| Compound | System | Functional | Shortest nonbonded H···Al distance between adsorbate H and surface Al [angstrom] |
|---|---|---|---|
| SiHMe3 adsorbed on fluorinated α-Al2O3(0001), with 15.3 bridging F per nm² | adsorbed as the whole molecule, 0.73 per square nanometre | r2SCAN+rVV10 | 3.17 |